{"compound": "CsMnBiCl6", "space_group": "P312", "method": "HISS", "net magnetic moment [μB/atom]": 0.56}
{"compound": "Pr2Pt2In", "space_group": "P4/mbm", "system": "(100) surface, 3.9 Å film", "method": "PBEsol", "net magnetic moment [μB/atom]": 1.00}
{"compound": "monoclinic Cu1 Ge1 O3", "space_group": "C2/m, monoclinic", "system": "two-dimensional crystal, N = 2 layers", "method": "EV93", "remark": "not the ground state", "net magnetic moment [μB/atom]": 0.20}
{"compound": "NbRu2Fe", "space_group": "P4/mmm", "system": "(110) surface, 6.6 Å film", "method": "LDA", "net magnetic moment [μB/atom]": 0.79}
{"compound": "monoclinic Hf3 S10 V2", "space_group": "C2/m, monoclinic", "system": "two-dimensional crystal, 1-layer", "method": "r2SCAN", "net magnetic moment [μB/atom]": 0.14}
{"compound": "tetragonal Fe1 Ga1 Pt2(100) slab", "space_group": "I4/mmm, tetragonal", "system": "thickness t = 7.8 Å", "method": "PBEsol", "net magnetic moment [μB/atom]": 0.85}
{"compound": "Fe2B", "space_group": "I4/mcm", "system": "(100) surface, 5.0 Å film", "method": "PBEsol", "net magnetic moment [μB/atom]": 1.31}
{"compound": "Zr2CoS4", "space_group": "Cm", "system": "(010) surface, 7.2 Å film", "method": "r2SCAN", "net magnetic moment [μB/atom]": 0.14}
{"compound": "trigonal ordered La3MnIn0.5Ga0.5S7", "space_group": "P3, trigonal", "method": "TASK", "remark": "not the ground state", "net magnetic moment [μB/atom]": 0.42}
{"compound": "monoclinic Br6 Re1 Tl2", "space_group": "C2/m, monoclinic", "method": "vdW-DF2", "remark": "not the ground state", "net magnetic moment [μB/atom]": 0.33}
{"compound": "Co2Ni3Al2", "space_group": "C2/m", "system": "(110) surface, 9.8 Å film", "method": "r2SCAN", "net magnetic moment [μB/atom]": 0.58}
{"compound": "SrCoGe2O6", "space_group": "C2/c", "system": "(001) surface, 7.9 Å film", "method": "HSE12", "net magnetic moment [μB/atom]": 0.30}
{"compound": "tetragonal B2 C1 Co2 Tm1", "space_group": "I4/mmm, tetragonal", "method": "HISS", "net magnetic moment [μB/atom]": 0.62, "experiment": "B2 C1 Co2 Tm1 (phase not stated): saturation moment per atom 0.75 μB (0.65 K, at 15 T)"}
{"compound": "orthorhombic Fe8 Ga1", "space_group": "Immm, orthorhombic", "method": "PBEsol", "net magnetic moment [μB/atom]": 1.77}
{"compound": "tetragonal ordered CrTa0.5Nb0.5F6", "space_group": "I4/mmm, tetragonal", "method": "r2SCAN", "net magnetic moment [μB/atom]": 0.22}
{"compound": "As1 Ti1 Zr1", "system": "(100)-oriented film, ~8 Å thick, outermost Ti replaced by Sc", "method": "PBEsol", "net magnetic moment [μB/atom]": 0.08}
{"compound": "monoclinic Cu3 Ni7(110) slab", "space_group": "C2/m, monoclinic", "system": "thickness t = 10.1 Å", "method": "r2SCAN", "net magnetic moment [μB/atom]": 0.46}
{"compound": "Mn2FeAl3", "space_group": "P4/mmm", "method": "LDA", "net magnetic moment [μB/atom]": 0.71}
{"compound": "cubic CrN", "method": "HSE06", "remark": "not the ground state", "net magnetic moment [μB/atom]": 1.49}
{"compound": "tetragonal Eu1 Fe2 P2(101) slab", "space_group": "I4/mmm, tetragonal", "system": "thickness t = 3.5 Å", "method": "PBEsol+U+SOC", "net magnetic moment [μB/atom]": 2.16}
{"compound": "tetragonal Fe1 Ni1 Pt2(100) slab", "space_group": "I-4m2, tetragonal", "system": "thickness t = 3.7 Å", "method": "AM05", "net magnetic moment [μB/atom]": 1.17}
{"compound": "monoclinic Fe2 Mn1 Ni3", "space_group": "C2/m, monoclinic", "method": "r²SCAN+rVV10", "net magnetic moment [μB/atom]": 1.93}
{"compound": "hexagonal Ag1 Pb1 Sm1(10-10) slab", "space_group": "P63mc, hexagonal", "system": "thickness t = 4.2 Å", "method": "PBEsol+SOC", "net magnetic moment [μB/atom]": 2.02}
{"compound": "tetragonal Ge2 Ni2 Sm1", "space_group": "I4/mmm, tetragonal", "method": "r2SCAN", "net magnetic moment [μB/atom]": 1.21}
{"compound": "Al2 Co1 Ni2", "system": "(001)-oriented film, ~7 Å thick, indexed on the ordered crystal's axes, outermost Ni replaced by Ag", "method": "BLYP", "net magnetic moment [μB/atom]": 0.04}
{"compound": "tetragonal Mg1 Mn1 P1", "space_group": "P4/nmm, tetragonal", "method": "HSEsol", "net magnetic moment [μB/atom]": 1.30}
{"compound": "orthorhombic Mo1 O8 Ti1 V2", "space_group": "Cmm2, orthorhombic", "method": "PBEsol", "net magnetic moment [μB/atom]": 0.27}
{"compound": "cubic Co1 Rh1 Ta1 Zn1", "space_group": "F-43m, cubic", "method": "HSE06", "net magnetic moment [μB/atom]": 0.25}
{"compound": "trigonal Co1 Cu4 Pt1(10-10) slab", "space_group": "P-3m1, trigonal", "system": "thickness t = 6.7 Å", "method": "r2SCAN", "net magnetic moment [μB/atom]": 0.34}
{"compound": "Co3OsGa", "space_group": "Cm", "method": "PBEsol", "net magnetic moment [μB/atom]": 0.09}
{"compound": "tetragonal Co1 Pt2 Zr1", "space_group": "I4/mmm, tetragonal", "method": "r2SCAN", "net magnetic moment [μB/atom]": 0.43}
{"compound": "tetragonal Fe2 Mn2 Ni1 Pd2", "space_group": "I4mm, tetragonal", "method": "PBEsol", "net magnetic moment [μB/atom]": 1.37}